Simulation summary

Compound & Symmetry & Case & Functional & Result \\
\hline
orthorhombic Sr$_2$OCl$_2$ & Cmmm, no. 65 & under 6 GPa & r²SCAN & longest distance from O to its first shell of neighbours 2.358 Å; change in volume -10.47 % \\
orthorhombic HfNb$_3$O$_8$ & Immm, no. 71 & - & GGA-PBE & longest distance from O to its first shell of neighbours 2.103 Å \\
ZnSnO3 & C2/m & +3.6% uniaxial strain along [010] & GGA-PBEsol & longest distance from O to its first shell of neighbours 2.238 Å; mean transverse strain -1.124 % \\
orthorhombic Sr$_3$HfTi$_2$O$_9$ & Cmmm, no. 65 & - & GGA-PBEsol & longest distance from O to its first shell of neighbours 2.048 Å \\